First-principles data

formula	case	method	average distance between the defect N atom and 4 neighboring Si atoms [Å]
4H-SiC	N_C defect, 4H structure, net charge +1, C3v-symmetric geometry	PBEsol at r2SCAN's lattice	1.908